{"formula": "TbOI", "sg": "P4/nmm", "case": "temperature: 300", "xc": "r2SCAN+rVV10", "lattice thermal conductivity in r2SCAN with dispersion forces at 300 K in the best direction [W/(m K)]": 10.0, "mean lattice thermal conductivity with one isotope of each element at 300 K by the Boltzmann equation in r2SCAN [W/(m K)]": 6.91, "share of the heat-carrying phonons' scattering that is by four-phonon collisions at 300 K by the Boltzmann equation in r2SCAN [%]": 11, "free path beyond which half of the heat is carried at 300 K by the Boltzmann equation in r2SCAN [nm]": 22.2}
{"formula": "IrTeI", "sg": "C2/m", "case": "temperature: 300", "xc": "r2SCAN+rVV10", "lattice thermal conductivity in r2SCAN with dispersion forces at 300 K in the best direction [W/(m K)]": 16.7, "lattice thermal conductivity in its worst direction at 300 K by the Boltzmann equation in r2SCAN [W/(m K)]": 0.81, "ratio of the lattice thermal conductivity in r2SCAN with dispersion forces at 300 K in the best direction to that in the worst": 20.6, "mean lattice thermal conductivity with one isotope of each element at 300 K by the Boltzmann equation in r2SCAN [W/(m K)]": 10.26, "mean width of the phonons, as a share of their frequency, in r2SCAN with dispersion forces at 300 K [%]": 0.6, "share of the lattice thermal conductivity that is tunnelling between modes at 300 K by the Boltzmann equation in r2SCAN [%]": 0.0}
{"formula": "NbSe2Cl2", "sg": "P-1", "case": "temperature: 300", "xc": "r2SCAN+rVV10", "lattice thermal conductivity in r2SCAN with dispersion forces at 300 K in the best direction [W/(m K)]": 8.0, "mean lattice thermal conductivity with one isotope of each element at 300 K by the Boltzmann equation in r2SCAN [W/(m K)]": 4.69, "share of the heat-carrying phonons' scattering that is by four-phonon collisions at 300 K by the Boltzmann equation in r2SCAN [%]": 5, "free path beyond which half of the heat is carried at 300 K by the Boltzmann equation in r2SCAN [nm]": 54.8}
{"formula": "PdZrSe₂S₂", "sg": "P-3m1", "case": "temperature: 300", "xc": "r2SCAN+rVV10", "lattice thermal conductivity in r2SCAN with dispersion forces at 300 K in the best direction [W/(m K)]": 28.2, "lattice thermal conductivity in its worst direction at 300 K by the Boltzmann equation in r2SCAN [W/(m K)]": 1.14, "ratio of the lattice thermal conductivity in r2SCAN with dispersion forces at 300 K in the best direction to that in the worst": 24.9, "mean lattice thermal conductivity with one isotope of each element at 300 K by the Boltzmann equation in r2SCAN [W/(m K)]": 20.32, "mean width of the phonons, as a share of their frequency, in r2SCAN with dispersion forces at 300 K [%]": 1.9, "share of the lattice thermal conductivity that is tunnelling between modes at 300 K by the Boltzmann equation in r2SCAN [%]": 0.0}
{"formula": "ZrBrCl", "sg": "P-3m1", "case": "temperature: 300", "xc": "r2SCAN+rVV10", "lattice thermal conductivity in r2SCAN with dispersion forces at 300 K in the best direction [W/(m K)]": 25.8, "mean lattice thermal conductivity with one isotope of each element at 300 K by the Boltzmann equation in r2SCAN [W/(m K)]": 18.47, "mean width of the phonons, as a share of their frequency, in r2SCAN with dispersion forces at 300 K [%]": 0.5, "share of the lattice thermal conductivity that is tunnelling between modes at 300 K by the Boltzmann equation in r2SCAN [%]": 1, "share of the heat-carrying phonons' scattering that is by four-phonon collisions at 300 K by the Boltzmann equation in r2SCAN [%]": 4, "free path beyond which half of the heat is carried at 300 K by the Boltzmann equation in r2SCAN [nm]": 58.2}
{"formula": "PtZrSe₄", "sg": "P-3m1", "case": "temperature: 300", "xc": "r2SCAN+rVV10", "lattice thermal conductivity in r2SCAN with dispersion forces at 300 K in the best direction [W/(m K)]": 33.2, "ratio of the lattice thermal conductivity in r2SCAN with dispersion forces at 300 K in the best direction to that in the worst": 32.6, "mean lattice thermal conductivity with one isotope of each element at 300 K by the Boltzmann equation in r2SCAN [W/(m K)]": 23.54, "mean width of the phonons, as a share of their frequency, in r2SCAN with dispersion forces at 300 K [%]": 1.1, "share of the heat-carrying phonons' scattering that is by four-phonon collisions at 300 K by the Boltzmann equation in r2SCAN [%]": 7, "free path beyond which half of the heat is carried at 300 K by the Boltzmann equation in r2SCAN [nm]": 123.2}
{"formula": "niobium oxydiiodide", "sg": "C2", "case": "temperature: 300", "xc": "r2SCAN+D4", "lattice thermal conductivity in r2SCAN with dispersion forces at 300 K in the best direction [W/(m K)]": 18.7, "lattice thermal conductivity in its worst direction at 300 K by the Boltzmann equation in r2SCAN [W/(m K)]": 0.58, "mean lattice thermal conductivity with one isotope of each element at 300 K by the Boltzmann equation in r2SCAN [W/(m K)]": 10.05, "mean width of the phonons, as a share of their frequency, in r2SCAN with dispersion forces at 300 K [%]": 1.3, "share of the lattice thermal conductivity that is tunnelling between modes at 300 K by the Boltzmann equation in r2SCAN [%]": 1, "share of the heat-carrying phonons' scattering that is by four-phonon collisions at 300 K by the Boltzmann equation in r2SCAN [%]": 11}
{"formula": "NbS2Cl2", "sg": "C2/c", "case": "temperature: 300", "xc": "r2SCAN+rVV10", "lattice thermal conductivity in r2SCAN with dispersion forces at 300 K in the best direction [W/(m K)]": 10.2, "mean lattice thermal conductivity with one isotope of each element at 300 K by the Boltzmann equation in r2SCAN [W/(m K)]": 6.39, "share of the heat-carrying phonons' scattering that is by four-phonon collisions at 300 K by the Boltzmann equation in r2SCAN [%]": 5, "free path beyond which half of the heat is carried at 300 K by the Boltzmann equation in r2SCAN [nm]": 53.4}